initially clean Al(111) with 7.3 F atoms added per nm², recoil ejection of AlF from the surface, kick along the outward normal to the group AlF as a whole, which has 3 Al-F bonds to the surface and whose Al lies 1.58 Å below the highest atom, 0.83 nm² cell at 0 K, one trajectory after a recoil of 9.413 eV; r²SCAN molecular dynamics; magnetic moment summed over the atomic spheres of the AlF at 129.48 fs 0.00 Bohr magnetons